Task: estimate the revPBE result for a 2D sheet of ordered AlSe0.5S0.5.
Answer: ionization energy 5.72 eV

Q: What does DFT-PBE give for a sheet of In4Se3S (+2% biaxial strain in its plane) (remark: doubtful)?
A: The ionization energy is 5.88 eV.

Q: What does DFT-PBEsol give for a 2D sheet of SnSe?
A: The ionization energy is 4.19 eV.

Q: What does AM05 give for a 2D sheet of NbSI2?
A: The ionization energy is 4.97 eV.

Q: What does hybrid DFT (HSE06) give for a 2D sheet of WSe2?
A: The ionization energy is 5.49 eV.

Q: What does DFT-PBEsol give for a 2D sheet of MoO3 (strained -1% along both in-plane axes)?
A: The ionization energy is 8.43 eV.

Q: What does DFT-PBEsol give for a 2D sheet of Bi3SbTe6 (strained +1.2% along both in-plane axes)?
A: The ionization energy is 5.30 eV.

Task: estimate the DFT (r2SCAN) result for a sheet of WO2.
Answer: ionization energy 6.67 eV

Q: What does PBEsol+D3(BJ) give for a 2D sheet of MoSTe (uniaxial Δa/a_0 = -2%, with a the shortest lattice vector) (remark: doubtful)?
A: The ionization energy is 6.04 eV.

Q: What does DFT-PBE give for a 2D sheet of ZrSn3S8 (uniaxially strained in-plane by +1.5%, normal to a shortest lattice vector, remaining dimensions unchanged)?
A: The ionization energy is 6.63 eV.

Q: What does RPBE give for a 2D sheet of BP?
A: The ionization energy is 5.06 eV.

Task: estimate the DFT-PBEsol result for a 2D sheet of HfSe2.
Answer: ionization energy 5.47 eV